Calculated properties

cubic La3Au3Bi4 [I-43d], carbon at the bismuth position / r2SCAN+rVV10 with HSE06 band edges / charge-state transition level (1+/0) referenced to the VBM: 0.17 eV / donor ionization energy (1+/0): 0.60 eV / acceptor ionization energy (0/1-): 0.20 eV / charge-state transition level (0/1-) under the CBM: 0.57 eV
monoclinic Zn2Si2SbAs3 [C2], lithium at the zinc position / DD-RSH-CAM / acceptor ionization energy (0/1-): 0.02 eV / charge-state transition level (0/1-) under the CBM: 1.38 eV
rock-salt MgO, oxygen-site vacancy next to nitrogen at the oxygen position / PBE0 (remark: N_O–v_O(+5) may not be converged) / charge-state transition level (5+/2+) referenced to the VBM: 0.49 eV
rhombohedral ordered CdSe0.25S0.75 [R3m], lithium at the cadmium position, crystallographic site 3a located at 0, 0, 0.75 / DD-RSH-CAM (remark: further charges may be stable) / charge-state transition level (1+/1-) referenced to the VBM: 0.50 eV / charge-state transition level (1+/1-) under the CBM: 1.72 eV